First-principles data

Crystal	System	Theory	Remark	E_ads = E(surface + reactant) − E(surface) − E(reactant) [eV]	Energy change on forming the product from the separated reactants [eV]
H/Ge(110) at a coverage of one H on every top-layer Ge atom	etch step (*Ge)(*GeH)2Ge(OH) + HF(g) → (*Ge)(*GeH)GeF(OH) + *GeH2 (HF breaking the Ge-Ge chain bond), in-plane cell area of 1.36 nm²	RPBE//r2SCAN+rVV10	not checked against measurements	-0.31	1.01